Calculated properties

The reaction SiH2Cl2(g) → SiHCl2* + H* (dissociative adsorption; SiHCl2 goes to the Sn atom and H to the Ge atom) at the two atoms of one dimer (bare Ge and bare Sn) on otherwise H-covered Ge(001)-2×1 (2.56 nm² cell) was studied in transition-state theory on HSE06-D3(BJ)//r2SCAN+rVV10 with a ωB97M-V cluster correction (remark: r2SCAN+rVV10 missed its lab check on barriers; one fragment hasn't reached its own site; the saddle may be that of another motion), where its log10(rate/s⁻¹) per free site from the gas at 1 Torr, 300 °C equals 0.6, its log10(rate/s⁻¹) per free site from the gas at 1 Torr, 400 °C equals 0.8, its log10(rate/s⁻¹) per free site from the gas at 1 Torr, 500 °C equals 0.9, its lg(k/s⁻¹), intermediate → TS, at 300 °C equals 6.3, its lg(k/s⁻¹), intermediate → TS, at 400 °C equals 7.3 and its lg(k/s⁻¹), intermediate → TS, at 500 °C equals 8.0.

The reaction In(CH3)3(g) + NH2* → NH(In(CH3)2)* + CH4(g) (exchange with a surface group; the two bonds swap partners) at a surface Al atom on otherwise H-covered AlN(0001) (H on three top atoms in four, a neighbouring Al bears H, 1.00 nm² cell) was studied in transition-state theory on RPBE//r2SCAN+rVV10 (remark: not checked against measurements; a lower path may exist; other bonds change too; the surface rearranged as it relaxed), where its log10(rate/s⁻¹) per free site from the gas at 1 Torr, 1100 °C equals -4.1, its log10(rate/s⁻¹) per free site from the gas at 1 Torr, 1350 °C equals -3.3 and its log10(rate/s⁻¹) per free site from the gas at 1 Torr, 1600 °C equals -2.7.

The ligand transfer O* + CF4 → O-CF3* + F*, which hands F to a top Zr atom (originally bonded to 6 O) on bare monoclinic ZrO2(-111) (1.33 nm² cell) was studied in transition-state theory on rev-vdW-DF2//r2SCAN+rVV10 (remark: not checked against measurements), where its log10(rate/s⁻¹) per free site, from the gas at 1 Torr and 150 °C equals -18.0, its log10(rate/s⁻¹) per free site, from the gas at 1 Torr and 250 °C equals -14.1, its log10(rate/s⁻¹) per free site, from the gas at 1 Torr and 350 °C equals -11.5, its log10 of the unimolecular rate constant in s⁻¹ at 150 °C, adsorbed state to transition state equals -9.9, its log10 of the unimolecular rate constant in s⁻¹ at 250 °C, adsorbed state to transition state equals -5.6 and its log10 of the unimolecular rate constant in s⁻¹ at 350 °C, adsorbed state to transition state equals -2.8.

Within transition-state theory on r2SCAN+rVV10, the reaction PCl3(g) → PCl2* + Cl* (dissociative adsorption; PCl2 goes to the Si adatom and Cl to the Si rest atom) at an adatom and the nearest rest atom (bare Si and bare Si) on clean Si(111)-2×2 adatom surface (lateral cell area of 1.54 nm²) (remark: this method missed its lab check on barriers) is found to have a log10(rate/s⁻¹) per free site from the gas at 1 Torr, 400 °C of 2.9, a log10(rate/s⁻¹) per free site from the gas at 1 Torr, 600 °C of 2.5, a log10(rate/s⁻¹) per free site from the gas at 1 Torr, 800 °C of 2.3, a log10(rate/s⁻¹) per free site from the gas at 1 Torr, 1000 °C of 2.2, a log10 of the rate coefficient in s⁻¹ for crossing the barrier out of the adsorbed state at 400 °C of 10.0 and a log10 of the rate coefficient in s⁻¹ for crossing the barrier out of the adsorbed state at 600 °C of 10.4.

Within transition-state theory on r2SCAN+rVV10, the reaction W(CO)6 → W(CO)5* + CO* (dissociative adsorption) on clean Ag(111) (lateral cell area of 1.15 nm²) (remark: this method missed its lab check on barriers) is found to have a log10(rate/s⁻¹) per free site from the gas at 1 Torr, 100 °C of -5.3, a log10(rate/s⁻¹) per free site from the gas at 1 Torr, 200 °C of -4.1, a log10(rate/s⁻¹) per free site from the gas at 1 Torr, 300 °C of -3.3, a log10(rate/s⁻¹) per free site from the gas at 1 Torr, 400 °C of -2.7, a log10 of the rate coefficient in s⁻¹ for crossing the barrier out of the adsorbed state at 100 °C of 1.0 and a log10 of the rate coefficient in s⁻¹ for crossing the barrier out of the adsorbed state at 200 °C of 3.4.

The etch step CF4(g) → CF (on 3 Ta) + 3 F (each on 3 Ta) (CF4 breaking its C-F bond) on clean Ta(110) (A = 1.23 nm² per surface cell) was studied in transition-state theory on rev-vdW-DF2//r2SCAN+rVV10 (remark: not checked against measurements), where its log10(rate/s⁻¹) per free site, from the gas at 1 Torr and 25 °C equals -10.2, its log10(rate/s⁻¹) per free site, from the gas at 1 Torr and 250 °C equals -4.3, its log10(rate/s⁻¹) per free site, from the gas at 1 Torr and 600 °C equals -1.0 and its log10 of the unimolecular rate constant in s⁻¹ at 25 °C, adsorbed state to transition state equals -1.7.

The etch step (*O)3SiCl + HCl(g) → (*O)2SiCl2 + *OH (HCl breaking the Si-O back bond) on α-cristobalite SiO2(101) slab terminated with Cl at an areal density of 4.9 nm⁻² (1.63 nm² slab model) was studied in transition-state theory on rev-vdW-DF2//r2SCAN+rVV10 (remark: r2SCAN+rVV10 missed its lab check on barriers), where its log10(r/s⁻¹) for barrier crossing per vacant site from the gas at 1 Torr and 25 °C equals -22.3, its log10(r/s⁻¹) for barrier crossing per vacant site from the gas at 1 Torr and 250 °C equals -11.9, its log10(r/s⁻¹) for barrier crossing per vacant site from the gas at 1 Torr and 600 °C equals -6.2, its common logarithm of the rate coefficient in s⁻¹ for crossing the barrier from the adsorbed state at 25 °C equals -15.7 and its common logarithm of the rate coefficient in s⁻¹ for crossing the barrier from the adsorbed state at 250 °C equals -4.3.

The reaction AsH3(g) + CH3* → AsH2* + CH4(g) (exchange with a surface group; the molecule's H atom bonds to the surface group's C atom, and the rest of the molecule stays on the surface) at a surface Ga atom at the trench's edge on otherwise clean (001) surface of GaAs in the β2(2×4) structure (H adsorbed on a neighbouring As atom, 2.55 nm² slab cell) was studied in transition-state theory on HSE06-D3(BJ)//r2SCAN+rVV10 (remark: not checked against measurements), where its log10(rate/s⁻¹) per free site from the gas at 1 Torr, 400 °C equals -1.4, its log10(rate/s⁻¹) per free site from the gas at 1 Torr, 550 °C equals -0.7, its log10(rate/s⁻¹) per free site from the gas at 1 Torr, 700 °C equals -0.2, its log10 of the rate coefficient in s⁻¹ for crossing the barrier out of the adsorbed state at 400 °C equals 3.2, its log10 of the rate coefficient in s⁻¹ for crossing the barrier out of the adsorbed state at 550 °C equals 4.8 and its log10 of the rate coefficient in s⁻¹ for crossing the barrier out of the adsorbed state at 700 °C equals 5.9.

Within transition-state theory on HSE06-D3(BJ)//r2SCAN+rVV10, the etch step CF4(g) → CF2 (on 1 O) + 2 F (each on 1 Al), with the surface's O-Al formed, and O-Al parted (CF4 breaking its C-F bond) on bare alpha-Al2O3(0001) (A = 1.37 nm² per surface cell) (remark: not checked against measurements) is found to have a log10(rate/s⁻¹) per free site, from the gas at 1 Torr and 25 °C of -25.3, a log10(rate/s⁻¹) per free site, from the gas at 1 Torr and 250 °C of -13.5, a log10(rate/s⁻¹) per free site, from the gas at 1 Torr and 600 °C of -7.1, a log10 of the unimolecular rate constant in s⁻¹ at 25 °C, adsorbed state to transition state of -19.6, a log10 of the unimolecular rate constant in s⁻¹ at 250 °C, adsorbed state to transition state of -5.9 and a log10 of the unimolecular rate constant in s⁻¹ at 600 °C, adsorbed state to transition state of 1.4.

Within transition-state theory on RPBE//r2SCAN+rVV10, the etch step (*N)SiF3 + HCl(g) → *NH + SiClF3(g) (HCl breaking the last Si-N back bond; once the site has reacted with 2 HF) on Si3N4 (amorphous, surface NH2: 4.3 nm⁻², surface NH: 4.3 nm⁻²) (reacting Si initially has nearest neighbors F at 1.57, 1.58 and 1.59 Å and N at 1.68 Å and loses its bond to the one at 1.68 Å, 1.16 nm² cell) (remark: r2SCAN+rVV10 missed its lab check on barriers; a higher saddle may lie on the way; its edge-sharing tetrahedra may be unusually reactive; one patch of a glass that a learned potential made; one site of one small amorphous model; the reference surface relaxed to a lower form; the surface is metastable, as it has a lower form) is found to have a log10(r/s⁻¹) for barrier crossing per vacant site from the gas at 1 Torr and 250 °C of -24.0 and a log10(r/s⁻¹) for barrier crossing per vacant site from the gas at 1 Torr and 600 °C of -13.4.

Within transition-state theory on ωB97M-V//r2SCAN+rVV10, the reaction AsH3(g) + CH3* → AsH2* + CH4(g) (exchange with a surface group; the molecule's H atom bonds to the surface group's C atom, and the rest of the molecule stays on the surface) at a surface Al atom on otherwise unpassivated AlAs(110) surface (H adsorbed on a neighbouring As atom, 1.36 nm² slab cell) (remark: not checked against measurements) is found to have a log10(rate/s⁻¹) per free site from the gas at 1 Torr, 400 °C of -0.5, a log10(rate/s⁻¹) per free site from the gas at 1 Torr, 550 °C of -0.1, a log10(rate/s⁻¹) per free site from the gas at 1 Torr, 700 °C of 0.2, a log10 of the rate coefficient in s⁻¹ for crossing the barrier out of the adsorbed state at 400 °C of 3.4, a log10 of the rate coefficient in s⁻¹ for crossing the barrier out of the adsorbed state at 550 °C of 4.9 and a log10 of the rate coefficient in s⁻¹ for crossing the barrier out of the adsorbed state at 700 °C of 5.9.

The etch step CF4(g) → CF3 (on 1 Ru) + F (on 1 Ru), where the CF3 is held only through its F, with no bond from its C to the surface (CF4 breaking its C-F bond) on bare RuO2(110) surface (A = 1.18 nm² per surface cell) was studied in transition-state theory on rev-vdW-DF2//r2SCAN+rVV10 (remark: not checked against measurements; its electronic state is in doubt; r2SCAN+rVV10's magnetism here may be an artefact), where its log10(rate/s⁻¹) per free site, from the gas at 1 Torr and 25 °C equals -16.6, its log10(rate/s⁻¹) per free site, from the gas at 1 Torr and 250 °C equals -8.4, its log10(rate/s⁻¹) per free site, from the gas at 1 Torr and 600 °C equals -3.8, its log10 of the unimolecular rate constant in s⁻¹ at 25 °C, adsorbed state to transition state equals -10.9, its log10 of the unimolecular rate constant in s⁻¹ at 250 °C, adsorbed state to transition state equals -0.7 and its log10 of the unimolecular rate constant in s⁻¹ at 600 °C, adsorbed state to transition state equals 4.7.

The etch step (*Ge)3GeH + MeOH(g) → (*Ge)3Ge(OCH3) + H2(g) (MeOH replacing H) on (111) surface of germanium with every outermost atom terminated by a single hydrogen atom (1.25 nm² slab model) was studied in transition-state theory on HSE06-D3(BJ)//r2SCAN+rVV10 with a CCSD(T) cluster correction (remark: r2SCAN+rVV10 missed its lab check on barriers), where its log10(r/s⁻¹) for barrier crossing per vacant site from the gas at 1 Torr and 25 °C equals -26.6, its log10(r/s⁻¹) for barrier crossing per vacant site from the gas at 1 Torr and 250 °C equals -14.4, its log10(r/s⁻¹) for barrier crossing per vacant site from the gas at 1 Torr and 600 °C equals -7.7, its common logarithm of the rate coefficient in s⁻¹ for crossing the barrier from the adsorbed state at 25 °C equals -19.3 and its common logarithm of the rate coefficient in s⁻¹ for crossing the barrier from the adsorbed state at 250 °C equals -6.1.

The ligand transfer F* + SOCl2 → Cl* + SOFCl, which hands Cl to a top Hf atom (originally bonded to 6 F) on amorphous-state HfF4 (A = 1.39 nm² per surface cell) was studied in transition-state theory on RPBE//r2SCAN+rVV10 (remark: r2SCAN+rVV10 missed its lab check on barriers; a lower path may exist; one site of one small amorphous model; the barrier may be largely the molecule's release from another site), where its log10(rate/s⁻¹) per free site, from the gas at 1 Torr and 150 °C equals -14.1, its log10(rate/s⁻¹) per free site, from the gas at 1 Torr and 250 °C equals -11.4 and its log10(rate/s⁻¹) per free site, from the gas at 1 Torr and 350 °C equals -9.5.

The reaction OH* + NH3 → NH2* + H2O (surface group's replacement) on hydroxylated rutile SnO2(110) with 4.7 on-top OH and 4.7 bridging OH per square nanometre (lateral cell area of 1.29 nm²) was studied in transition-state theory on RPBE//r2SCAN+rVV10 (remark: not checked against measurements; sensitive to the slab's thickness), where its log10(rate/s⁻¹) per free site from the gas at 1 Torr, 100 °C equals -28.6, its log10(rate/s⁻¹) per free site from the gas at 1 Torr, 200 °C equals -22.1, its log10(rate/s⁻¹) per free site from the gas at 1 Torr, 300 °C equals -17.9, its log10(rate/s⁻¹) per free site from the gas at 1 Torr, 400 °C equals -15.0 and its log10 of the rate coefficient in s⁻¹ for crossing the barrier out of the adsorbed state at 100 °C equals -19.9.

Within transition-state theory on rev-vdW-DF2//r2SCAN+rVV10, the etch step H(g) → H (on the site's neighbour Ge), with the surface's Si-Ge parted (the first reaction of H• near the Si-Ge back bond of (*Ge)2SiCl2; once the site has reacted with 1 Cl2) on Si0.5Ge0.5(100)-2×1 with one Cl saturating the dangling bond of each dimer atom (near the site: one Ge that starts bonded to Si at 2.37, Si at 2.39, Si at 2.42 and Ge at 2.47 Å, 1.22 nm² cell) (remark: r2SCAN+rVV10 missed its lab check on barriers; another bond may react more easily; includes the strain of a crowded layer; one random arrangement of the alloy; semilocal DFT tends to lower or remove radicals' barriers; the saddle may be that of another motion) is found to have a log10(r/s⁻¹) for barrier crossing per vacant site from the gas at 1 Torr and 25 °C of 5.3, a log10(r/s⁻¹) for barrier crossing per vacant site from the gas at 1 Torr and 250 °C of 5.3 and a log10(r/s⁻¹) for barrier crossing per vacant site from the gas at 1 Torr and 600 °C of 5.3.

The ligand transfer F* + SiHCl(CH3)2 → Cl* + SiHF(CH3)2, which hands Cl to a top Pb atom (originally bonded to 7 F) on (111) crystal plane of beta-phase PbF2, as a surface (A = 1.35 nm² per surface cell) was studied in transition-state theory on RPBE//r2SCAN+rVV10 (remark: r2SCAN+rVV10 missed its lab check on barriers), where its log10(rate/s⁻¹) per free site, from the gas at 1 Torr and 150 °C equals -10.7, its log10(rate/s⁻¹) per free site, from the gas at 1 Torr and 250 °C equals -8.6 and its log10(rate/s⁻¹) per free site, from the gas at 1 Torr and 350 °C equals -7.2.

The reaction H2O(g) + C2H5* → OH* + C2H6(g) (exchange with a surface group; the molecule's H atom bonds to the surface group's C atom, and the rest of the molecule stays on the surface) at a surface Ga atom on H-precovered GaN(0001), reaction site excepted (θ_H = 0.75 ML, neighbouring Ga site occupied by H, cell area 1.05 nm²) was studied in transition-state theory on r2SCAN+rVV10 (remark: not checked against measurements), where its log10(rate/s⁻¹) per free site from the gas at 1 Torr, 700 °C equals 4.7, its log10(rate/s⁻¹) per free site from the gas at 1 Torr, 900 °C equals 4.4, its log10(rate/s⁻¹) per free site from the gas at 1 Torr, 1100 °C equals 4.2, its log10 of the rate coefficient in s⁻¹ for crossing the barrier out of the adsorbed state at 700 °C equals 8.2, its log10 of the rate coefficient in s⁻¹ for crossing the barrier out of the adsorbed state at 900 °C equals 9.0 and its log10 of the rate coefficient in s⁻¹ for crossing the barrier out of the adsorbed state at 1100 °C equals 9.5.

The etch step CF4(g) → CF3 (on 2 Zr) + F (on 1 Zr) (CF4 breaking its C-F bond) on bare ZrN(100) (1.36 nm² cell) was studied in transition-state theory on r2SCAN+rVV10 (remark: not checked against measurements; its electronic state is in doubt), where its log10(rate/s⁻¹) per free site, from the gas at 1 Torr and 25 °C equals -2.4, its log10(rate/s⁻¹) per free site, from the gas at 1 Torr and 250 °C equals 0.0, its log10(rate/s⁻¹) per free site, from the gas at 1 Torr and 600 °C equals 1.6, its log10 of the unimolecular rate constant in s⁻¹ at 25 °C, adsorbed state to transition state equals 2.7, its log10 of the unimolecular rate constant in s⁻¹ at 250 °C, adsorbed state to transition state equals 7.2 and its log10 of the unimolecular rate constant in s⁻¹ at 600 °C, adsorbed state to transition state equals 9.7.

The reaction Zn(CH3)2(g) → ZnCH3* + CH3* (dissociative adsorption; ZnCH3 goes to the As atom and CH3 to the In atom) at two bonded surface atoms (bare In and bare As) on adsorbate-free InAs(110) (lateral cell area of 1.57 nm²) was studied in transition-state theory on rev-vdW-DF2//r2SCAN+rVV10 (remark: r2SCAN+rVV10 missed its lab check on barriers), where its log10(rate/s⁻¹) per free site from the gas at 1 Torr, 400 °C equals 2.5, its log10(rate/s⁻¹) per free site from the gas at 1 Torr, 550 °C equals 2.4, its log10(rate/s⁻¹) per free site from the gas at 1 Torr, 700 °C equals 2.4, its log10 of the rate coefficient in s⁻¹ for crossing the barrier out of the adsorbed state at 400 °C equals 9.9, its log10 of the rate coefficient in s⁻¹ for crossing the barrier out of the adsorbed state at 550 °C equals 10.4 and its log10 of the rate coefficient in s⁻¹ for crossing the barrier out of the adsorbed state at 700 °C equals 10.8.

Within transition-state theory on HSE06-D3(BJ)//r2SCAN+rVV10, the ligand transfer F* + SiFCl3 → Cl* + SiF2Cl2, which hands Cl to a top La atom (originally bonded to 9 F) on LaF3(0001) (1.33 nm² cell) (remark: r2SCAN+rVV10 missed its lab check on barriers; a lower path may exist; other bonds change too) is found to have a log10(rate/s⁻¹) per free site, from the gas at 1 Torr and 250 °C of 4.4, a log10(rate/s⁻¹) per free site, from the gas at 1 Torr and 350 °C of 3.8, a log10 of the unimolecular rate constant in s⁻¹ at 150 °C, adsorbed state to transition state of 8.3, a log10 of the unimolecular rate constant in s⁻¹ at 250 °C, adsorbed state to transition state of 9.1 and a log10 of the unimolecular rate constant in s⁻¹ at 350 °C, adsorbed state to transition state of 9.7.

The etch step (*C)2(*CH)CH + H(g) → (*C)2CH2 + *CH• (H• breaking the C-C dimer bond) on hydrogen-terminated diamond(100) (2×1), a single H on every dimer atom (A = 1.01 nm² per surface cell) was studied in transition-state theory on ωB97M-V//r2SCAN+rVV10 with a CCSD(T) cluster correction (remark: this method missed its lab check on barriers; semilocal DFT tends to lower or remove radicals' barriers), where its log10(rate/s⁻¹) per free site, from the gas at 1 Torr and 25 °C equals -23.7, its log10(rate/s⁻¹) per free site, from the gas at 1 Torr and 250 °C equals -11.2 and its log10(rate/s⁻¹) per free site, from the gas at 1 Torr and 600 °C equals -4.5.

Within transition-state theory on RPBE//r2SCAN+rVV10, the etch step *In + *OH + HF(g) → *In-F + H2O(g) (HF turning OH into H2O; once the site has reacted with 1 HF) on bare bixbyite In2O3(111) slab (1.78 nm² slab model) (remark: not checked against measurements; the barrier may be largely the molecule's release from another site) is found to have a log10(r/s⁻¹) for barrier crossing per vacant site from the gas at 1 Torr and 250 °C of -0.3, a log10(r/s⁻¹) for barrier crossing per vacant site from the gas at 1 Torr and 600 °C of 1.5, a common logarithm of the rate coefficient in s⁻¹ for crossing the barrier from the adsorbed state at 25 °C of -3.2, a common logarithm of the rate coefficient in s⁻¹ for crossing the barrier from the adsorbed state at 250 °C of 4.3 and a common logarithm of the rate coefficient in s⁻¹ for crossing the barrier from the adsorbed state at 600 °C of 8.4.

The reaction Ga(CH3)3(g) → Ga(CH3)2* + CH3* (dissociative adsorption; Ga(CH3)2 goes to the N atom and CH3 to the Ga atom) at two bonded surface atoms (bare Ga and bare N) on adsorbate-free In0.25Ga0.75N(10-10) (lateral cell area of 1.39 nm²) was studied in transition-state theory on rev-vdW-DF2//r2SCAN+rVV10 (remark: r2SCAN+rVV10 missed its lab check on barriers; a barrierless path may exist; one random arrangement of the alloy; the saddle may be that of another motion), where its log10(rate/s⁻¹) per free site from the gas at 1 Torr, 1100 °C equals 4.4, its log10 of the rate coefficient in s⁻¹ for crossing the barrier out of the adsorbed state at 700 °C equals 12.3, its log10 of the rate coefficient in s⁻¹ for crossing the barrier out of the adsorbed state at 900 °C equals 12.4 and its log10 of the rate coefficient in s⁻¹ for crossing the barrier out of the adsorbed state at 1100 °C equals 12.4.

The reaction H(g) + SiH2Cl* → SiH2* + HCl(g) (abstraction by a radical) at a surface Si atom on otherwise H-passivated 3C-SiC(001)-2×1 (H adsorbed on a neighbouring Si atom, 1.52 nm² slab cell) was studied in transition-state theory on rev-vdW-DF2//r2SCAN+rVV10 (remark: r2SCAN+rVV10 missed its lab check on barriers), where its log10(rate/s⁻¹) per free site from the gas at 1 Torr, 1100 °C equals 4.9, its log10(rate/s⁻¹) per free site from the gas at 1 Torr, 1350 °C equals 5.1 and its log10(rate/s⁻¹) per free site from the gas at 1 Torr, 1600 °C equals 5.2.

Within transition-state theory on rev-vdW-DF2//r2SCAN+rVV10, the etch step NF3(g) → 2 F (each on 1 Ti) + NF (on 1 O), with the surface's Ti-O parted (NF3 breaking its N-F bond) on clean TiO2(110) (rutile) (A = 1.15 nm² per surface cell) (remark: not checked against measurements; sensitive to the slab's thickness) is found to have a log10(rate/s⁻¹) per free site, from the gas at 1 Torr and 25 °C of -1.3, a log10(rate/s⁻¹) per free site, from the gas at 1 Torr and 250 °C of 0.0, a log10(rate/s⁻¹) per free site, from the gas at 1 Torr and 600 °C of 0.9, a log10 of the unimolecular rate constant in s⁻¹ at 25 °C, adsorbed state to transition state of 5.2, a log10 of the unimolecular rate constant in s⁻¹ at 250 °C, adsorbed state to transition state of 8.3 and a log10 of the unimolecular rate constant in s⁻¹ at 600 °C, adsorbed state to transition state of 10.0.